{"compound": "Sc2SbTe", "space_group": "R-3m", "system": "Zr atom occupying a Sc lattice site (Zr(Sc)), on 1 of 14 sublattice sites", "method": "r2SCAN+SOC", "density of states within about 0.4 eV of the Fermi level [states/eV per atom]": 0.534}